Crystal & Symmetry & Theory & Result \\
\hline
delafossite silver aluminate & R-3m & PBEsol & structural energy difference relative to the P63/mmc form -0.03 meV per atom \\
Hf3AgGa2 & P4/mmm & PET-OMat-S (machine-learned potential) & minimum optical phonon frequency ω_min at the Γ point (imaginary modes negative) 60.16 cm^-1 \\